compound, symmetry, functional, result
La3PI3, I4132, DFT (r2SCAN), volumetric mass density 5.56 g/cm³; decomposition energy (negative if stable) -3 meV atom⁻¹; cohesive energy Ec 4.42 eV per atom; N(EF) 0.61 per eV per atom
As2Te2S, R-3m, rev-vdW-DF2, volumetric mass density 5.66 g/cm³; decomposition energy (negative if stable) -3 meV atom⁻¹
BiYOSe2, "P4/nmm, tetragonal", r2SCAN+D4, volumetric mass density 6.69 g/cm³; decomposition energy (negative if stable) 57 meV atom⁻¹
Th5NiBi3, P63/mcm, DFT (r2SCAN), volumetric mass density 11.67 g/cm³; decomposition energy (negative if stable) -22 meV atom⁻¹; cohesive energy Ec 5.21 eV per atom; N(EF) 0.94 per eV per atom
L12 Rh3V, -, DFT (r2SCAN), volumetric mass density 11.11 g/cm³; decomposition energy (negative if stable) 9 meV atom⁻¹; cohesive energy Ec 5.66 eV per atom; N(EF) 0.52 per eV per atom
PdSe2O5, "C2/c, monoclinic", r2SCAN+rVV10, volumetric mass density 4.98 g/cm³; decomposition energy (negative if stable) -9 meV atom⁻¹; cohesive energy Ec 3.74 eV per atom
SnKSb, "P63mc, hexagonal", r2SCAN+rVV10, volumetric mass density 4.31 g/cm³; decomposition energy (negative if stable) -38 meV atom⁻¹; cohesive energy Ec 2.82 eV per atom
Ag2HgGeTe2Se2, C2, r2SCAN+rVV10, volumetric mass density 6.50 g/cm³; decomposition energy (negative if stable) 36 meV atom⁻¹; cohesive energy Ec 2.84 eV per atom